First-principles data

Ta in an interstitial position in 3C-carborundum (q = +3) was studied in HSE06 (remark: from a small supercell, whose images affect the defect strongly), where its dNN(Ta–C) equals 1.87 Å, its radial distance R of the 2 nearest Si atoms from Ta equals 2.23 Å, its distance from Ta to each of its 2nd to 5th closest C neighbours equals 2.28 Å and its 3rd to 4th shortest Ta–Si interatomic distance equals 2.46 Å.